{"formula": "Si0.5Ge0.5(100)-(2×1) bearing one Cl on each dimer atom, paired against amorphous SiO2 with an OH coverage of 4.1 nm⁻²", "case": "initial uptake of Si3H8 with no inhibitor, 10 Pa precursor partial pressure", "xc": "transition-state theory on rev-vdW-DF2//r2SCAN+rVV10 (no better than guessing on published processes)", "remark": "this method missed its lab check on sticking probabilities; first steps on ideal surfaces, not a film's selectivity; one patch of a glass that a learned potential made; the limits are for a further step that takes 1 s or no time; the slab has a lower form; this approach missed its lab check on selectivity; uptake on Cl-terminated SiGe may be too low", "lower limit of log10 of the uptake rate on Cl-terminated SiGe over that on SiO2 (400 °C)": -4.5, "lower limit of log10 of the uptake rate on Cl-terminated SiGe over that on SiO2 (500 °C)": -3.9, "lower limit of log10 of the uptake rate on Cl-terminated SiGe over that on SiO2 (600 °C)": -3.5, "upper limit of log10 of the uptake rate on Cl-terminated SiGe over that on SiO2 (400 °C)": -1.7, "upper limit of log10 of the uptake rate on Cl-terminated SiGe over that on SiO2 (500 °C)": -1.5, "upper limit of log10 of the uptake rate on Cl-terminated SiGe over that on SiO2 (600 °C)": -1.3}